First-principles data

crystal; system; theory; remark; ¹⁷O quadrupole coupling constant [MHz]; integrated spin magnetization in the atom's Voronoi volume [electrons]
monoclinic hafnia; O-site vacancy, charge -2, spin 1, on the O site with 4 Hf at a mean 2.20 Å, about C1 symmetry, nucleus: O with 3 Hf at 2.02 to 2.12 Å, 3.81 Å from the atom with the most spin; r²SCAN on HSE06 geometries; the ground state is unsure; 0.74; 0.044